formula & case & method & scissile Re–Cl bond distance [Å] & Mayer bond index of the Re-Cl bond that the reaction cleaves & scissile Al–H bond distance [Å] & Mayer bond index of the Al-H bond that the reaction cleaves & Re–H distance (bond formed in the reaction) [Å] & Re-H Mayer bond order (bond formed by the reaction) \\
\hline
ligand-exchange intermediate for ReCl$_{5}$(g) + AlH$_{3}$(g) → ReHCl$_{4}$(g) + AlH$_{2}$Cl(g) & triplet, with both the old and the new bonds, off the path & ωB97X-D3(BJ) & 2.48 & 0.51 & 1.79 & 0.32 & 1.77 & 0.56 \\